1. m-HfO2 (-111) slab in vacuum (P21/c, 6 cation layers), 2 × H2O on each surface, 2 Y replacing Hf with 1 O vacancy per 44 Å², dopants in the midplane layers: r2SCAN+rVV10 (remark: not checked against measurements) average ECN of Y 6.35, average Y bond length 2.260 angstrom, average net Bader charge per Y atom 2.24 e, shortest Y–Y distance 3.53 angstrom, d_min(Y–V_O) 1.94 angstrom, average change in bond vectors far from the dopants 0.04 angstrom